Computed values

According to r²SCAN+rVV10, Fm-3m PbTe(100) on P-4m2 CdZnTe2(100) [zincblende (110)] has a separation work of 0.288 J/m2, a minimum distance across the interface d_min of 2.95 Å and an interface dipole potential of -0.456 eV. According to r²SCAN+rVV10, F-43m ScPtSb(110) on F-43m SiC(110) has a separation work of 2.31 J/m2, a minimum distance across the interface d_min of 2.20 Å and an interface dipole potential of -0.986 eV. According to r²SCAN+rVV10, GaSb(110) deposited on CuGaSe2(101) has a separation work of 0.628 J/m2, a minimum distance across the interface d_min of 2.46 Å and an interface dipole potential of -0.157 eV. According to r²SCAN+rVV10, I4/mmm HfH2(112) on R-3 TiNb3O6(11-20) (remark: this method failed a lab check: work of separation) has a separation work of 1.34 J/m2. At the r²SCAN+rVV10 level, Au(111) deposited on YGe(010) shows a separation work of 2.34 J/m2, a minimum distance across the interface d_min of 2.67 Å and a contact potential difference Φ(Au) − Φ(YGe) of 2.60 eV. According to r²SCAN+rVV10, Pm-3m AuZn(110) on P-4m2 InGaP2(100) [zincblende (110)], fit 2 (remark: this method failed a lab check: work of separation) has a separation work of 1.48 J/m2. According to r²SCAN+rVV10, BaNbO3(111) deposited on Al5C3N(0001) (remark: this method failed a lab check: work of separation) has a separation work of 1.73 J/m2. According to r²SCAN+rVV10, P-4m2 InGaP2(001) [zincblende (100)] on P63/mmc CuScO2(11-20) has a separation work of 1.14 J/m2, a minimum distance across the interface d_min of 1.94 Å and an interface dipole potential of 1.61 eV.